## Y₂OSeF₂ [R3̄m]
DFT-PBEsol results
Debye characteristic temperature from elastic data: 426.6 K

## BaPt₂As [I4̄2d], -3% uniaxial strain along [110]
optB88-vdW results
remark: doubtful
D(E) averaged from about 0.2 eV below to about 0.2 eV above EF: 0.308 states/eV per atom

## HfTa3Ga2N2 [P3m1]
r2SCAN+rVV10 results
remark: doubtful: it includes the strain energy of another functional's geometry
ΔEf: -0.86 eV per atom

## Sn₃NO₄F₃ [R3]
DFT-r2SCAN results
remark: without LO-TO splitting
top zone-centre optical mode: 1355 1/cm

## silicon(IV) sulfide (SiS₂) [Pna2₁]
HISS results
lowest ω_opt(Γ) (< 0 if imaginary): 95.44 1/cm

## NaAlS₂ [R3̄m]
r2SCAN+D4 results
remark: without LO-TO splitting
top zone-centre optical mode: 445 1/cm

## In3Al2As3Sb2 [R3m]
PET-OMat-S+D3(BJ) (machine-learned potential) results
Hill shear modulus: 24.90 GPa
E_Hill: 64.66 GPa
C11: 90.06 GPa
C12: 36.23 GPa
C13: 31.57 GPa
C33: 102.8 GPa

## ferroselite (iron diselenide), +2% biaxial strain in the (010) plane
DFT-r2SCAN results
remark: without LO-TO splitting
top zone-centre optical mode: 308 1/cm